Calculated properties

1. BiBeRuO5 in P-1, #2: DFT (r2SCAN) enthalpy of formation -1.60 eV/atom
2. Mn3AlAs3 in P6_3mc, #186: r2SCAN+rVV10 enthalpy of formation -0.35 eV/atom
3. MoAgAsS in R3m, #160: r2SCAN+rVV10 enthalpy of formation -0.38 eV/atom
4. lead phosphate (Pb3(PO4)2) in C2/c, #15: r2SCANh enthalpy of formation -2.06 eV/atom; vs measured: formation enthalpy = -620.3 kcal/mol (single crystal, 298 K)
5. Al2MoO5 in P-1, #2: DFT (r2SCAN) enthalpy of formation -2.77 eV/atom
6. Sr5La2Sc2Ti4V2Sb2O17 in I4/mmm: DFT (r2SCAN) enthalpy of formation -3.08 eV/atom
7. AgHf2O3(BO3) in Pc, #7: DFT (r2SCAN) enthalpy of formation -2.82 eV/atom
8. VSi(BO3)2 in R-3: r2SCAN+U enthalpy of formation -2.67 eV/atom
9. Sc2Ge5 in Cmmm, #65: DFT (r2SCAN) enthalpy of formation -0.31 eV/atom
10. Bi3GaSe6 in Pnma, #62: DFT (r2SCAN) enthalpy of formation -0.49 eV/atom
11. V6FeSn in Pm-3, #200: DFT (r2SCAN) enthalpy of formation -0.03 eV/atom
12. GeTeS in P2_1/c, #14: r2SCAN+rVV10 enthalpy of formation -0.21 eV/atom
13. CuIrO2 in R-3m, #166: DFT (r2SCAN) enthalpy of formation -0.56 eV/atom
14. Rb3Y2(AsO4)3 in R-3c, #167: DFT (r2SCAN) enthalpy of formation -2.30 eV/atom
15. YNb3C3 in P1, #1: DFT (r2SCAN) enthalpy of formation -0.61 eV/atom
16. Ga8C in P2_1/c, #14: DFT (r2SCAN) enthalpy of formation 0.05 eV/atom
17. Cr3S4-type tricobalt tetraselenide: DFT (r2SCAN) enthalpy of formation -0.30 eV/atom; vs measured: Co0.75Se (alloy, γ): formation enthalpy = -54.5 kJ/mol (298.15 K, recalculated from 700 K with estimated heat capacity, electrochemical cell EMF)
18. ScTi3N5 in P-1, #2: DFT (r2SCAN) enthalpy of formation -1.73 eV/atom
19. Cu4OI2 in C2, #5: r2SCAN+rVV10 enthalpy of formation -0.29 eV/atom
20. Co2In2Si3 in P4/nmm, #129: DFT (r2SCAN) enthalpy of formation -0.23 eV/atom
21. PtIn2GeS5 in P3_2, #145: r2SCAN+rVV10 enthalpy of formation -0.63 eV/atom
22. W2MnB4 in Immm, #71: DFT (r2SCAN) enthalpy of formation -0.30 eV/atom
23. Ag2OF in C2/m: DFT (r2SCAN) enthalpy of formation -0.64 eV/atom
24. Ba4Ni2O7 in C2/m: DFT (r2SCAN) enthalpy of formation -2.22 eV/atom